Calculated properties

1. AsSbU (P4/nmm), Y_U, site fraction 1/8: PBEsol+SOC D(E) averaged from about 0.4 eV below to about 0.4 eV above E_F 1.345 states/eV per atom, total spin moment per cell 1.725 μ_B, maximum atom-resolved spin moment 1.324 μ_B, maximum absolute site-resolved orbital moment m_orb 2.130 μ_B
2. HfO4Sn (I-4m2), V_Sn^{0}, simulation box of 30 atoms: r2SCAN mean outward displacement of first-shell atoms from the defect site 0.164 angstrom, maximum host-atom displacement 0.224 angstrom
3. PtSbTe(001) (P213), 9.8 Å thick film: rMS-RPBEl (remark: doubtful: it includes the strain energy of another functional's geometry) surface energy σ 0.37 J/m²
4. C4MoTa2W (P3m1), V_C^{0} (next to 3 Mo and 3 Ta), simulation box of 32 atoms: mTASK D(E) averaged from about 0.4 eV below to about 0.4 eV above E_F 0.353 states/eV per atom